| Formula | Case | Functional | Remark | Result |
|---|---|---|---|---|
| amorphous SiO2 with 4.1 OH groups/nm² | N atom (in C2H8N, which has no bond to the surface; bonded to 2 H and 2 C; donating 2 H bonds to O) of reacted HNMe2 (turned into C2H8N (with H from the slab, with no bond to the surface)), areal coverage of 0.69 per square nanometer | HSE06 ΔSCF on r2SCAN+rVV10 geometries | its lab check passed, but had no case like this; one small patch, and a learned potential made the glass; the surface is metastable, as it has a lower form; other products may be lower | N 1s core ionization energy (relative to the vacuum level of the surface with no adsorbate, calibrated using one experimental peak) 407.00 eV |
| β-Si3N4(0001) surface with 6.0 NH2 and 6.0 NH groups per nm² | N atom (in BCl2H5HfN3; bonded to 2 H, B and Hf) of the adsorbed product of the step Hf-N-H* + BCl3 → Hf-N-BCl2* + HCl (earlier: HfCl4 binds at N-H and loses Cl as HCl, then NH3 replaces the grafted group's Cl with NH2, releasing HCl (three times)), areal coverage of 0.67 per square nanometer | PBEsol ΔSCF on r2SCAN+rVV10 geometries | its lab check passed, but had no case like this; the product may have lower forms | N 1s core ionization energy (relative to the vacuum level of the surface with no adsorbate, calibrated using one experimental peak) 402.49 eV; XPS chemical shift of N 1s from the substrate component 1.94 eV |